Crystal; Case; Theory; Result
gaseous Te(SiMe3)F⁺; doublet, cation of: fluoro(trimethylsilyl)tellurium; ωB97X-D3(BJ); "Te–Si distance 2.618 angstrom; Te–F distance 1.871 angstrom; F–Te–Si valence angle 92 °"
gaseous Te(SiMe3)Cl; -; PBE0-D3(BJ); "d_Te-Si (central atom-ligand bond) 2.529 angstrom; d_Te-Cl (central atom-ligand bond) 2.355 angstrom; IAO partial charge of the central Te atom 0.14 e; QTAIM charge on the central Te -0.08 e"